{"formula": "CaMgSi2O6 glass", "case": "reaction Mg-O + H2O → Mg-OH + H-O of one molecule with one Mg-O bond, at one 1.97 Å bond picked as typical, with the attacked Mg bonded to 6 O, and the leaving O to 1 Si, 1 Mg and 1 Ca at angles of 101° and 129° to the bond, with the molecule beside it, before it reacts", "xc": "r²SCAN+rVV10", "remark": "a learned potential made the glass; other bonds change too", "Bader charge on Mg at the site of attack [e]": 1.69, "net Bader charge on the departing O [e]": -1.61, "Bader charge on the O atom of the molecule [e]": -1.38, "QTAIM charge of the transferred H atom [e]": 0.67}
{"formula": "MgSiO3 glass", "case": "reaction Mg-O + H2O → Mg-OH + H-O of one molecule with one Mg-O bond, at one 1.91 Å bond picked for a low transition state, with the attacked Mg bonded to 5 O, and the leaving O to 1 Si and 2 Mg at angles of 88° and 170° to the bond, in the product", "xc": "r²SCAN+rVV10", "remark": "a learned potential made the glass; other bonds change too; the attacked bond doesn't fully break", "Bader charge on Mg at the site of attack [e]": 1.72, "net Bader charge on the departing O [e]": -1.54, "Bader charge on the O atom of the molecule [e]": -1.43, "QTAIM charge of the transferred H atom [e]": 0.67}
{"formula": "MgAl2O4 glass", "case": "reaction Mg-O + H2O → Mg-OH + H-O of one molecule with one Mg-O bond, at one 2.14 Å bond picked for a low product, with the attacked Mg bonded to 5 O, and the leaving O to 2 Al and 2 Mg at angles of 106°, 116° and 130° to the bond, at the transition state", "xc": "r²SCAN+rVV10", "remark": "a learned potential made the glass; other bonds change too", "Bader charge on Mg at the site of attack [e]": 1.68, "net Bader charge on the departing O [e]": -1.64, "Bader charge on the O atom of the molecule [e]": -1.40, "QTAIM charge of the transferred H atom [e]": 0.64}